Calculated properties

Q: What does ωB97M-V//r²SCAN+rVV10 give for the ligand transfer F* + AlCl(CH3)2 → Cl* + AlF(CH3)2, which hands Cl to a top Ga atom (originally bonded to 3 F and 2 O; already with 2 Cl in place of as many F) on fluorinated β-Ga2O3(010), θ(F) = 11.6 nm⁻² (1.37 nm² cell) (remark: r2SCAN+rVV10 missed its lab check on barriers; a higher saddle may lie on the way; the surface is metastable, as it has a lower form)?
A: The intrinsic activation energy (relative to the adsorbed reactant) is 0.67 eV and the ΔE_TS (relative to the separated reactants) is -1.49 eV.